DFT results

ordered Hf0.5Ti0.5O2 in P-42_1m, no. 113
functional: GW (G0W0 from PBE)
calculated direct band gap: 3.992 eV

Ge3Si3N8 in P3
functional: PET-OMAD-S (machine-learned potential)
volume per atom: 11 Å³/atom

AgAuCu3Al5 in Cm, -3% biaxial strain in the (100) plane
functional: DFT (PBE)
volume per atom: 15 Å³/atom

MoCrO4 in Cmm2, +2% uniaxial strain along [100]
functional: DFT (PBE)
volume per atom: 11 Å³/atom

lead tin oxide PbSnO2 in P4mm, no. 99
functional: DFT-LDA
enthalpy of formation: -1.4 eV/atom

D023 Al3Hf, +2% biaxial strain in the (110) plane
functional: DFT (PBEsol)
volume per atom: 17 Å³/atom

cubic TaNaO3 in Pm-3m, no. 221
functional: HSE06@PBE
calculated direct band gap: 4.832 eV
experimental value: TaNaO3 (perovskite, Pnma): band gap 4.0 eV (powder, solid-state synthesis at 850 °C)

Sn2SSe in Pmn21
functional: rVV10
remark: without LO-TO splitting
ω_max(Γ): 242 cm^-1

rock-salt InN in Fm-3m
functional: GFN1-xTB (tight binding)
modulus of rigidity (Hill average): 71.91 GPa
Young's modulus (Voigt–Reuss–Hill average): 180.7 GPa
total energy per atom referenced to the wurtzite (B4) structure: 126.2 meV atom⁻¹
νH: 0.257
polycrystalline longitudinal elastic wave velocity vl: 5.428 km/s
S-wave velocity of the polycrystalline material: 3.106 km/s

CoNiSbI in P3m1
functional: rev-vdW-DF2
magnetization M: 0.5 μB/atom

HgZnAl6 in P4/mmm
functional: PBE+D3(BJ)
calculated band-gap energy: 0.0 eV

palladium nickel boride PdNiB in Pmn2_1, no. 31
functional: DFT (PBE)
enthalpy of formation: -0.2 eV/atom

intermetallic Fe3CoNi8 in Pmmm, no. 47, -2.4% biaxial strain in the (001) plane
functional: DFT (PBEsol)
density of states N(E) averaged over approximately EF ± 0.4 eV: 0.836 states/eV per atom
spin polarisation of the electronic states near the Fermi level: -54.16 %
largest single-site spin moment (m_max): 2.807 μB
strain energy: 12.47 meV atom⁻¹
mean in-plane normal stress in the tension-positive convention: -8.158 GPa

MgZnO2 in Cm, +1.5% uniaxial strain along [100], other dimensions held
functional: DFT (PBE)
directionally averaged hole effective mass (harmonic mean): 0.848 m_0
strain energy: 1.319 meV atom⁻¹
applied uniaxial stress (σ > 0 for tension): 2.573 GPa

hafnium tin sulfide HfSnS4 in Cmmm, no. 65, -0.8% biaxial strain in the (001) plane
functional: MACE-MPA-0 (machine-learned potential)
volume per atom: 23 Å³/atom

calcium indium silicide CaIn2Si2 in P4mm, no. 99
functional: PET-OMat-S (machine-learned potential)
B0: 42 GPa

In3NAsSb in P3m1, no. 156, +1.6% biaxial strain in the (0001) plane
functional: r2SCAN meta-GGA
volume per atom: 26 Å³/atom

Nb2TaAsO10 in Pm, no. 6, at 8 GPa
functional: HSE06@PBE
calculated direct band gap: 2.545 eV

PbGe3O8 in Cmmm, no. 65
functional: DFT (PBEsol)
lowest zone-center optical phonon frequency (negative if imaginary): 90.53 cm^-1

BiCu2LaBa2O7 in Pmm2, no. 25
functional: DFT (PBEsol)
remark: doubtful
b: 12.80 Å

cubic double perovskite TaBiBa2O6
functional: PET-MAD-S 1.6 (machine-learned potential)
volume per atom: 16 Å³/atom

intermetallic Cu3Zn2 in R-3m, no. 166
functional: DFT (PBEsol)
lowest zone-center optical phonon frequency (negative if imaginary): 59.13 cm^-1

intermetallic TiMoRu3Co3 in P4mm, no. 99, at 6 GPa
functional: r2SCAN meta-GGA
lattice parameter along the a axis: 3.675 Å
cell length c: 7.359 Å
crystallographic density Dx: 10.43 g cm⁻³
mean NN distance: 2.537 Å
shortest Co–neighbor distance in the first coordination shell: 2.491 Å
maximum distance from Co to its first-shell neighbors: 2.601 Å

Ni8GeSi7 in Pm, +1.5% uniaxial strain along [100]
functional: DFT (PBEsol)
remark: doubtful
strain energy: 1.485 meV atom⁻¹